First-principles data

We ran RPA@r2SCAN on Na4Sr2SeS3 [Cm] (remark: doubtful: it includes the strain energy of another functional's geometry) and found that its E_mix (ref. SrNa2S2 and SrNa2Se2, both P-3m1) is 0.875 meV/atom.